DFT results

| Compound | Space group | System | Method | Density of states within about 0.4 eV of the Fermi energy [states/eV per atom] |
|---|---|---|---|---|
| Nb2Ni7 | C2/m | V substituting for Nb, 25% V | GGA-PBEsol | 0.964 |
| Y2ScTe2 | P4/mbm, no. 127 | - | HSE06 hybrid DFT | 0.691 |
| Ti2RuZn | P4/mmm, no. 123 | neutral Ti antisite on the Ru site, 32 atoms/cell | GGA-PBEsol | 0.723 |
| BaMg5Ga2 | Immm | neutral Mg vacancy (9-fold site), 32-atom cell | mTASK | 0.360 |
| Sc8C2N3 | C2/m, no. 12 | P replacing C, sublattice concentration 1/4 | DFT-LDA | 0.590 |
| Y2CuTe | P21/m | - | GGA-PBEsol | 0.721 |
| Zr3NbAl12 | P4mm, no. 99 | - | rev-vdW-DF2 | 0.303 |
| YB4 | P4/mbm, no. 127 | - | DFT-LDA | 0.113 |
| ScCo2ZnGe2 | P-3m1, no. 164 | - | DFT-LDA | 0.665 |
| TiV5Sn2 | P-4m2, no. 115 | neutral vacancy on the vanadium sublattice (next to 2 Ti), 32 atoms/cell | HSE06 hybrid DFT | 0.784 |
| SnPt4Se10 | P-3m1 | - | optPBE-vdW | 0.213 |
| Hf6N2O | P-31m, no. 162 | - | r2SCAN+SOC | 0.595 |